Computed values

With DFT (r2SCAN), we obtain for AlNi2Si2 (P-3m1, no. 164) a volume per atom of 13 Å³ per atom.